Calculated properties

Task: estimate the HSE06 on r²SCAN geometries result for an O atom (neighbours Ga at 1.88 Å (which has 4 O), Ga at 1.92 Å (3 O), Ga at 2.04 Å (5 O); 3.17 Å from the defect) at an O vacancy holding one H (charge 0; as H on metal; the missing O was bonded to 1 Ga and 2 Zn; nearest metals Zn at 1.6 Å, Ga at 1.9 Å, Zn at 1.9 Å, Ga at 3.3 Å and Ga at 3.4 Å) in amorphous GaZnO_x (Ga/Zn = 1/1) (remark: not checked against measurements; a learned potential made the glass; this form is never the stable one in HSE06).
Answer: isotropic ¹⁷O hyperfine coupling -41.9 MHz, principal ¹⁷O hyperfine value (smallest in size) -31.1 MHz, principal ¹⁷O hyperfine value (middle in size) -31.6 MHz and principal ¹⁷O hyperfine value (largest in size) -63.1 MHz